formula	method	remark	result
Cu(111) (Fm-3m)/MgO2H2(0001) (P-3m1)	r2SCAN+rVV10	this method failed a lab check: work of separation	W_sep 0.434 J/m^2
TiN(001)–SiO2(100) (rutile type) interface	r2SCAN+rVV10	this method failed a lab check: a work of adhesion's change between two substrates	W_sep 0.420 J/m^2; W_adh (upper limit 2 × metal surface energy) 0.420 J/m^2; Young's contact angle 140 °
V(110)–anti-rutile-structured Ti2N(101) interface	r2SCAN+rVV10	-	W_sep 3.99 J/m^2; W_adh (upper limit 2 × metal surface energy) 3.99 J/m^2; Young's contact angle 68.7 °; equilibrium interface separation d_eq 1.70 Å
RbNdSe2(10-14) (R-3m)/BaAgSb(10-12) (P6_3/mmc), lattice match 3	r2SCAN+rVV10	-	W_sep 0.670 J/m^2; smallest cross-interface atomic separation 2.82 Å; interface dipole barrier -0.841 eV
BaTiO3(100) (Amm2)/SiC(110) (F-43m)	r2SCAN+rVV10	-	W_sep 2.30 J/m^2; smallest cross-interface atomic separation 1.64 Å; interface dipole barrier -1.26 eV
P2/c ScTaO4(110) on F-43m InP(110)	r2SCAN+rVV10	-	W_sep 0.488 J/m^2; smallest cross-interface atomic separation 2.23 Å; interface dipole barrier -0.291 eV
Pm-3m TaIr3(110) on R-3m B6P(01-12)	r2SCAN+rVV10	this method failed a lab check: work of separation	W_sep 4.17 J/m^2
FeAl3Si2(001) (Pbcn)/RuAl(100) (Pm-3m)	r2SCAN+rVV10	-	W_sep 6.29 J/m^2; smallest cross-interface atomic separation 2.39 Å; ΔΦ (FeAl3Si2 relative to RuAl) 0.124 eV